First-principles data

ωB97X-D3(BJ) run on gaseous SiMe(vinyl)⁺, doublet, cation of: methyl(vinyl)silicon finished: Hirshfeld charge on the Si atom = 0.68 e, Hirshfeld charge on the methyl ligand = 0.13 e, Hirshfeld charge on the vinyl ligand = 0.19 e, Hirshfeld spin population on the Si atom = 0.74, Hirshfeld spin population on the methyl ligand = 0.14, Hirshfeld spin population on the vinyl ligand = 0.12
ωB97X-D3(BJ) run on gaseous Si(OMe)3, name: trimethoxosilicon finished: Hirshfeld charge on the Si atom = 0.40 e, Hirshfeld charge on each methoxo ligand = -0.13 e, Hirshfeld spin population on the Si atom = 0.70, Hirshfeld spin population on each methoxo ligand = 0.1
ωB97X-D3(BJ) run on gaseous SiMeI, name: iodo(methyl)silicon finished: Hirshfeld charge on the Si atom = 0.22 e, Hirshfeld charge on the methyl ligand = -0.10 e, Hirshfeld charge on the I atom = -0.12 e
ωB97X-D3(BJ) run on gaseous SiFClBr2, name: dibromochlorofluorosilane finished: Hirshfeld charge on the Si atom = 0.37 e, Hirshfeld charge on the F atom = -0.18 e, Hirshfeld charge on the Cl atom = -0.08 e, Hirshfeld charge on each Br atom = -0.06 e
ωB97X-D3(BJ) run on gaseous SiEtCl⁻, doublet, anion of: chloro(ethyl)silicon finished: Hirshfeld charge on the Si atom = -0.31 e, Hirshfeld charge on the ethyl ligand = -0.34 e, Hirshfeld charge on the Cl atom = -0.35 e, Hirshfeld spin population on the Si atom = 0.80, Hirshfeld spin population on the ethyl ligand = 0.12, Hirshfeld spin population on the Cl atom = 0.07
ωB97X-D3(BJ) run on gaseous Si(O)H, name: hydridooxosilicon finished: Hirshfeld charge on the Si atom = 0.45 e, Hirshfeld charge on the O atom = -0.42 e, Hirshfeld charge on the H atom = -0.03 e, Hirshfeld spin population on the Si atom = 0.62, Hirshfeld spin population on the O atom = 0.21, Hirshfeld spin population on the H atom = 0.17
ωB97X-D3(BJ) run on gaseous SiBr(NMe2)⁺, doublet, cation of: bromo(dimethylamido)silicon finished: Hirshfeld charge on the Si atom = 0.60 e, Hirshfeld charge on the Br atom = 0.15 e, Hirshfeld charge on the dimethylamido ligand = 0.24 e, Hirshfeld spin population on the Si atom = 0.72, Hirshfeld spin population on the Br atom = 0.19, Hirshfeld spin population on the dimethylamido ligand = 0.09
ωB97X-D3(BJ) run on gaseous SiF3⁻, singlet, anion of: silicon trifluoride finished: Hirshfeld charge on the Si atom = -0.07 e, Hirshfeld charge on each F atom = -0.31 e
ωB97X-D3(BJ) run on gaseous Si(NMe2)(OMe)2, name: (dimethylamido)dimethoxosilicon finished: Hirshfeld charge on the Si atom = 0.37 e, Hirshfeld charge on the dimethylamido ligand = -0.06 e, Hirshfeld charge on each methoxo ligand = -0.16 e, Hirshfeld spin population on the Si atom = 0.69, Hirshfeld spin population on the dimethylamido ligand = 0.14, Hirshfeld spin population on each methoxo ligand = 0.07
ωB97X-D3(BJ) run on gaseous SiOBr⁺, singlet, cation of: bromooxosilicon finished: Hirshfeld charge on the Si atom = 0.92 e, Hirshfeld charge on the O atom = -0.26 e, Hirshfeld charge on the Br atom = 0.35 e
ωB97X-D3(BJ) run on gaseous Si(O)HBr⁻, doublet, anion of: bromohydridooxosilicon finished: Hirshfeld charge on the Si atom = 0.05 e, Hirshfeld charge on the O atom = -0.58 e, Hirshfeld charge on the H atom = -0.12 e, Hirshfeld charge on the Br atom = -0.35 e, Hirshfeld spin population on the Si atom = 0.63, Hirshfeld spin population on the O atom = 0.17
ωB97X-D3(BJ) run on gaseous SiMeF3, name: trifluoro(methyl)silane finished: Hirshfeld charge on the Si atom = 0.59 e, Hirshfeld charge on the methyl ligand = -0.02 e, Hirshfeld charge on each F atom = -0.19 e
ωB97X-D3(BJ) run on gaseous Si(OEt)3⁺, singlet, cation of: triethoxosilicon finished: Hirshfeld charge on the Si atom = 0.79 e, Hirshfeld charge on each ethoxo ligand = 0.07 e
ωB97X-D3(BJ) run on gaseous Si(O)Me2, name: dimethyloxosilicon finished: Hirshfeld charge on the Si atom = 0.54 e, Hirshfeld charge on the O atom = -0.49 e, Hirshfeld charge on each methyl ligand = -0.03 e
ωB97X-D3(BJ) run on gaseous SiCl(NMe2)3, name: chlorotris(dimethylamino)silane finished: Hirshfeld charge on the Si atom = 0.44 e, Hirshfeld charge on the Cl atom = -0.17 e, Hirshfeld charge on each dimethylamido ligand = -0.09 e
ωB97X-D3(BJ) run on gaseous SiMe2I⁺, singlet, cation of: iododimethylsilicon finished: Hirshfeld charge on the Si atom = 0.58 e, Hirshfeld charge on each methyl ligand = 0.10 e, Hirshfeld charge on the I atom = 0.21 e
ωB97X-D3(BJ) run on gaseous SiH2FBr⁻, doublet, anion of: bromofluorosilane finished: Hirshfeld charge on the Si atom = 0.06 e, Hirshfeld charge on each H atom = -0.12 e, Hirshfeld charge on the F atom = -0.31 e, Hirshfeld charge on the Br atom = -0.51 e, Hirshfeld spin population on the Si atom = 0.67, Hirshfeld spin population on each H atom = 0.03
ωB97X-D3(BJ) run on gaseous SiMe3(NEt2), name: (diethylamino)trimethylsilane finished: Hirshfeld charge on the Si atom = 0.41 e, least positive Hirshfeld charge on one methyl ligand = -0.11 e, most positive Hirshfeld charge on one methyl ligand = -0.09 e, Hirshfeld charge on the diethylamido ligand = -0.10 e
ωB97X-D3(BJ) run on gaseous SiF2(OMe)⁻, singlet, anion of: difluoro(methoxo)silicon finished: Hirshfeld charge on the Si atom = -0.04 e, Hirshfeld charge on each F atom = -0.30 e, Hirshfeld charge on the methoxo ligand = -0.35 e
ωB97X-D3(BJ) run on gaseous SiEtF3⁺, doublet, cation of: ethyltrifluorosilane finished: Hirshfeld charge on the Si atom = 0.78 e, Hirshfeld charge on the ethyl ligand = 0.54 e, Hirshfeld charge on each F atom = -0.11 e, Hirshfeld spin population on the Si atom = 0.19, Hirshfeld spin population on the ethyl ligand = 0.70, Hirshfeld spin population on each F atom = 0.03
ωB97X-D3(BJ) run on gaseous SiCl2(NHMe2)⁺, doublet, cation of: dichloro(dimethylamine)silicon finished: Hirshfeld charge on the Si atom = 0.41 e, Hirshfeld charge on each Cl atom = 0.00 e, Hirshfeld charge on the dimethylamine ligand = 0.59 e, Hirshfeld spin population on the Si atom = 0.68, Hirshfeld spin population on each Cl atom = 0.11, Hirshfeld spin population on the dimethylamine ligand = 0.1
ωB97X-D3(BJ) run on gaseous SiH2(CF3), name: dihydrido(trifluoromethyl)silicon finished: Hirshfeld charge on the Si atom = 0.27 e, Hirshfeld charge on each H atom = -0.05 e, Hirshfeld charge on the trifluoromethyl ligand = -0.16 e, Hirshfeld spin population on the Si atom = 0.82, Hirshfeld spin population on each H atom = 0.05, Hirshfeld spin population on the trifluoromethyl ligand = 0.08
ωB97X-D3(BJ) run on gaseous Si(vinyl)4, name: tetravinylsilane finished: Hirshfeld charge on the Si atom = 0.38 e, Hirshfeld charge on each vinyl ligand = -0.09 e
ωB97X-D3(BJ) run on gaseous SiBr2I, name: dibromoiodosilyl radical finished: Hirshfeld charge on the Si atom = 0.19 e, Hirshfeld charge on each Br atom = -0.08 e, Hirshfeld charge on the I atom = -0.04 e, Hirshfeld spin population on the Si atom = 0.60, Hirshfeld spin population on each Br atom = 0.12, Hirshfeld spin population on the I atom = 0.16